First-principles data

1. fluorite calcium fluoride, substitutional B on the F site: r2SCAN (remark: this charge state isn't settled) net atomic charge of B from Bader analysis, defect charge state -4 -2.83 e
2. ferroelectric orthorhombic zirconia, B interstitial: r2SCAN net atomic charge of B from Bader analysis, defect charge state +3 2.39 e, net atomic charge of B from Bader analysis, defect charge state -1 0.39 e
3. diamond cubic Si (Fd-3m), B on Si's site: r2SCAN (remark: may be far off, from a poor partition) net atomic charge of B from Bader analysis, defect charge state -1 -1.29 e
4. C40 molybdenum disilicide, B interstitial: r2SCAN (remark: this charge state isn't settled; may be far off, from a poor partition) net atomic charge of B from Bader analysis, defect charge state +3 -2.35 e, net atomic charge of B from Bader analysis, defect charge state +1 -2.44 e
5. YAG (YAG), B interstitial: r2SCAN net atomic charge of B from Bader analysis, defect charge state +3 2.40 e, net atomic charge of B from Bader analysis, defect charge state +1 0.86 e, net atomic charge of B from Bader analysis, defect charge state 0 0.37 e
6. ZnInGaO4 (R3m), B on Zn's site: r2SCAN net atomic charge of B from Bader analysis, defect charge state +1 2.40 e
7. In3AlAs4 (P-43m, #215), substitutional B on the In site, an ordered alloy: r2SCAN+rVV10 net atomic charge of B from Bader analysis, defect charge state 0 0.25 e
8. wurtzite BeO (P63mc), interstitial B: r2SCAN (remark: the guest may have taken a host atom's site) net atomic charge of B from Bader analysis, defect charge state +3 2.42 e
9. sinoite (disilicon dinitride oxide), substitutional B on the Si site: r2SCAN net atomic charge of B from Bader analysis, defect charge state -1 2.35 e
10. CuAu-ordered GaAlAs2 (P-4m2), B on As's site, an ordered alloy: r2SCAN net atomic charge of B from Bader analysis, defect charge state -1 -1.79 e, net atomic charge of B from Bader analysis, defect charge state -2 -1.83 e